Computed values

In the lab, bulk SiO2 (quartz, P3121) shows a band gap of 9.0 eV (approximate). With HSE06@PBE, we obtain for the (0001) surface of alpha-quartz SiO2 (space group P3221) (10.9 Å film) a calculated energy band gap of 5.77 eV.
Calculations on the (010) surface of TaVO5 (space group P21/m) (5.6 Å film) with DFT-HSE06 yield a calculated energy band gap of 3.50 eV.
Calculations on Li4SeS (space group P4/mmm) with GW (G0W0@PBEsol) yield a calculated energy band gap of 4.43 eV.
Calculations on orthorhombic ordered Sn0.25Si0.25Ge0.5 (space group Pmm2) with LAK (remark: doubtful: the gap is so narrow that the bands may be crossed or inverted) yield a calculated energy band gap of 0.12 eV.
Calculations on the (010) face of monoclinic GeN4Sn2 (space group P2_1/m) (8.3-Å-thick slab) with DFT-HSE06 yield a calculated energy band gap of 1.11 eV.
Measurements on ZnTe (F-43m) find a band gap of 2.26 eV (298 K). With RPBE, we obtain for ZnTe (space group F-43m) a calculated energy band gap of 1.54 eV.
With HSE06@PBE, we obtain for an atomically thin sheet of monoclinic Ga2InSe3 (space group Cm) (2L) a calculated energy band gap of 1.96 eV.
Calculations on monoclinic ordered ZnIn1.5Ga0.5Te4 (space group C2) with HSEsol yield a calculated energy band gap of 1.58 eV.